According to r²SCAN, RbY2CuS4 (Cmcm) has a bulk modulus of 58 GPa.